Simulation summary

ZnN2H4Te in P21 by r2SCAN and r2SCAN+rVV10 (remark: signs depend on the cell's orientation) → Pockels coefficient r<sub>12</sub> 1.63 pm/V, Pockels coefficient r<sub>61</sub> 1.36 pm/V, Pockels coefficient r<sub>32</sub> 1.14 pm/V, Pockels coefficient r<sub>22</sub> -0.67 pm/V, Pockels coefficient r<sub>41</sub> 0.30 pm/V, Pockels coefficient r<sub>63</sub> 0.11 pm/V
B1 O2 Te1 Y1 in Cmc2<sub>1</sub>, no. 36 by DFT-r2SCAN (remark: signs depend on the cell's orientation) → Pockels coefficient r<sub>51</sub> -0.74 pm/V, Pockels coefficient r<sub>13</sub> -0.49 pm/V, Pockels coefficient r<sub>33</sub> 0.34 pm/V, Pockels coefficient r<sub>42</sub> -0.29 pm/V, Pockels coefficient r<sub>23</sub> -0.08 pm/V
hafnium oxysulfide in P2<sub>1</sub>3, no. 198 by DFT-r2SCAN (remark: signs depend on the cell's orientation) → Pockels coefficient r<sub>41</sub> -2.54 pm/V
Ag2 Ba1 Ge1 S3 Se1 in P1, no. 1 by r2SCAN and r2SCAN+rVV10 (remark: signs depend on the cell's orientation) → Pockels coefficient r<sub>12</sub> -0.54 pm/V, Pockels coefficient r<sub>42</sub> -0.42 pm/V, Pockels coefficient r<sub>41</sub> 0.41 pm/V, Pockels coefficient r<sub>33</sub> 0.36 pm/V, Pockels coefficient r<sub>63</sub> -0.10 pm/V, Pockels coefficient r<sub>61</sub> 0.04 pm/V
wurtzite-derived Mg<sub>2</sub>SbN<sub>3</sub> by DFT-r2SCAN (remark: signs depend on the cell's orientation) → Pockels coefficient r<sub>33</sub> 1.96 pm/V, Pockels coefficient r<sub>23</sub> -0.37 pm/V, Pockels coefficient r<sub>42</sub> -0.32 pm/V, Pockels coefficient r<sub>51</sub> 0.20 pm/V, Pockels coefficient r<sub>13</sub> 0.20 pm/V
Ge1 O8 Si3 in P3<sub>2</sub>21, no. 154 by DFT-r2SCAN (remark: signs depend on the cell's orientation) → Pockels coefficient r<sub>11</sub> -0.45 pm/V, Pockels coefficient r<sub>41</sub> -0.15 pm/V
Li3NbO4 in I-43m by DFT-r2SCAN (remark: signs depend on the cell's orientation) → Pockels coefficient r<sub>41</sub> -1.08 pm/V
In1 Lu1 O3 in P6<sub>3</sub>cm, no. 185 by DFT-r2SCAN (remark: signs depend on the cell's orientation) → Pockels coefficient r<sub>33</sub> -1.44 pm/V, Pockels coefficient r<sub>51</sub> 0.83 pm/V, Pockels coefficient r<sub>13</sub> -0.06 pm/V